Computed values

| Formula | Symmetry | System | Theory | Remark | N(E) within ~0.2 eV of EF [states/eV per atom] |
|---|---|---|---|---|---|
| NbV2O6 | P-3m1 | using the NbZr2O6 cell parameters | DFT-PBE | doubtful: the average over energy may be far from the value at the Fermi level itself, and can even change the other way | 0.613 |